{"compound": "Ti₅CN₄", "space_group": "R3̄m, rhombohedral", "system": "(0001) biaxial strain, ε = -1%", "method": "PBEsol", "density of states within about 0.2 eV of the Fermi level [states/eV per atom]": 0.371, "energy relative to the unstrained cell [meV/atom]": 3.641, "mean in-plane stress, positive in tension [GPa]": -6.135}
{"compound": "In₅P₄As", "space_group": "Imm2, orthorhombic", "method": "PBE", "density [g/cm³]": 4.745, "mean distance to the nearest neighbour [Å]": 2.589, "lattice constant a [Å]": 4.247, "lattice constant b [Å]": 21.23, "lattice constant c [Å]": 5.999, "mean distance from the In site to its 4 nearest neighbours [Å]": 2.600}
{"compound": "Zn₄SSe₂Te", "space_group": "Pmm2, orthorhombic", "system": "uniaxially strained by +2% along [100], zero transverse strain", "method": "GLLB-SC", "mean electron effective mass [m_e]": 0.13}
{"compound": "TiNbCN", "space_group": "R3m, rhombohedral", "method": "rev-vdW-DF2", "volume [Å³/atom]": 10}
{"compound": "Li2TaNbO6", "space_group": "Amm2", "system": "-1.5% biaxial strain in the (100) plane", "method": "PBE", "calculated band gap [eV]": 3.4}
{"compound": "NaFeO₂ (sodium ferrite)", "space_group": "C2/m, monoclinic", "method": "PBEsol+U", "largest spin moment on one atom [μB]": 4.168, "measured": "NaFeO2 (β, Pna21): ordered moment 4.2 μB (for Fe, 290 K)"}
{"compound": "AgPb₂Sn₂", "space_group": "Ccc2, orthorhombic", "method": "r2SCAN", "density of states within about 0.2 eV of the Fermi level [states/eV per atom]": 0.516}
{"compound": "CdZn₃O₄", "space_group": "Cm, monoclinic", "system": "uniaxially strained by +2% along [100], zero transverse strain", "method": "PBE", "energy relative to the unstrained cell [meV/atom]": 2.530, "uniaxial stress, positive in tension [GPa]": 3.256}
{"compound": "AlTiGeN", "space_group": "P6̄m2, hexagonal", "system": "under 1.5 GPa pressure", "method": "r2SCAN", "remark": "doubtful", "density of states within about 0.2 eV of the Fermi level [states/eV per atom]": 0.294}
{"compound": "Al₂Te₃ (dialuminum tritelluride)", "space_group": "R3, rhombohedral", "system": "+1.5% shear, axes [11̄00] and [0001]", "method": "PBE", "calculated band gap [eV]": 0.6, "measured": "unstrained Al2Te3 (phase not stated): band gap 2.4 eV"}
{"compound": "Mg₂SnGeO₆", "space_group": "R3, rhombohedral", "system": "(112̄0) biaxial strain, ε = -1%", "method": "PBE+D3(BJ)", "remark": "doubtful", "hole mass (harmonic mean over directions) [m_e]": 2.086}
{"compound": "Ta₂Nb₂VMoN₆", "space_group": "P6̄, hexagonal", "system": "+3% [0001] uniaxial strain", "method": "r2SCAN", "remark": "doubtful", "density of states within about 0.4 eV of the Fermi level [states/eV per atom]": 0.353}
{"compound": "CoPd₃Si₄", "space_group": "Pm, monoclinic", "system": "(001) biaxial strain, ε = -1.2%", "method": "PET-MAD-S 1.6 (machine-learned potential)", "volume [Å³/atom]": 14}
{"compound": "Pb₂SeTe", "space_group": "Pm, monoclinic", "method": "GFN1-xTB (tight binding)", "volume [Å³/atom]": 28}
{"compound": "NaMnF3", "space_group": "Pm-3m", "method": "PBE+U", "remark": "doubtful", "hole mass (harmonic mean over directions) [m_e]": 3.122}
{"compound": "NaLiS₂", "space_group": "P3m1, trigonal", "system": "(0001) biaxial strain, ε = -0.75%", "method": "GW (G0W0 from PBE)", "calculated band gap [eV]": 2.7}
{"compound": "cubic perovskite rubidium magnesium trifluoride", "method": "PBE", "lowest optical phonon at the zone centre (negative if imaginary) [cm⁻¹]": 137.1, "mean electronic relative permittivity": 2.187, "long-wavelength refractive index (mean over directions)": 1.479, "birefringence (extraordinary less ordinary index)": 0.000}
{"compound": "MgSiN₂ (magnesium silicon nitride)", "space_group": "Ima2, orthorhombic", "method": "PET-OMat-S (machine-learned potential)", "formation energy [eV/atom]": -0.9}
{"compound": "Ti₃CrCN₃", "space_group": "Cm, monoclinic", "system": "-2% [001] uniaxial strain", "method": "r2SCAN", "lattice constant a [Å]": 9.943, "lattice constant b [Å]": 3.015, "lattice constant c [Å]": 5.065, "density [g/cm³]": 5.540, "mean distance to the nearest neighbour [Å]": 2.066, "shortest distance from Ti to its first shell of neighbours [Å]": 2.046}
{"compound": "Pb₂ZrTiO₆ (lead zirconate titanate 50/50)", "space_group": "I4mm, tetragonal", "system": "(001) biaxial strain, ε = -2.4%", "method": "PET-MAD-S 1.6 (machine-learned potential)", "volume [Å³/atom]": 14}
{"compound": "Ga₂TeSe", "space_group": "R3m, rhombohedral", "system": "(0001) biaxial strain, ε = -2.25%", "method": "PBEsol+D3", "remark": "without LO-TO splitting", "highest zone-center phonon frequency [cm-1]": 314}
{"compound": "TaNbO₅", "space_group": "P2/m, monoclinic", "method": "HSE06@PBE", "calculated smallest direct gap [eV]": 3.820}
{"compound": "GaBNSb", "space_group": "Pmn21", "method": "PET-MAD-S 1.6 (machine-learned potential)", "bulk modulus [GPa]": 111}
{"compound": "TiNbAl₂", "space_group": "Cmmm, orthorhombic", "method": "WC", "remark": "doubtful: it includes the strain energy of another functional's geometry", "formation energy [eV/atom]": -0.4}
{"compound": "chalcopyrite zinc tin diarsenide", "method": "r2SCAN", "calculated smallest direct gap [eV]": 0.358, "measured": "band gap 0.7 eV"}
{"compound": "VW₂CN₂", "space_group": "P3m1, trigonal", "method": "PBEsol", "density of states within about 0.2 eV of the Fermi level [states/eV per atom]": 0.346, "Drude plasma energy (mean over directions) [eV]": 4.288, "Drude plasma energy (in the basal plane) [eV]": 4.442, "Drude plasma energy (along c) [eV]": 3.964, "resistivity times mean free path, ρλ (mean over directions) [10⁻¹⁶ Ω m²]": 11.99, "resistivity times mean free path, ρλ (in the basal plane) [10⁻¹⁶ Ω m²]": 11.63}
{"compound": "rock-salt SrS", "space_group": "Fm-3m", "method": "GW (G0W0 from PBE)", "calculated band gap [eV]": 4.0, "measured": "band gap 4.3 eV (rock salt, indirect)"}
{"compound": "BaGaGeH", "space_group": "P3m1, trigonal", "method": "MACE-MPA-0 (machine-learned potential)", "elastic constant C44 [GPa]": 32.17, "Poisson's ratio (Hill average)": 0.218, "longitudinal speed of sound in a polycrystal [km/s]": 3.757, "transverse speed of sound in a polycrystal [km/s]": 2.255, "elastic Debye temperature [K]": 266.5}
{"compound": "MgGeNSb", "space_group": "P3m1, trigonal", "method": "MACE-MPA-0 (machine-learned potential)", "remark": "without LO-TO splitting", "highest zone-center phonon frequency [cm-1]": 622}
{"compound": "TaNbMo₂Co₈", "space_group": "P3m1, trigonal", "method": "PBEsol", "formation energy [eV/atom]": -0.1}
{"compound": "Sc2InAl2N5", "space_group": "R-3m", "method": "PBE", "hole mass (harmonic mean over directions) [m_e]": 0.653}
{"compound": "ZrTiS4", "space_group": "P-4m2", "method": "PBEsol", "volume [Å³/atom]": 19}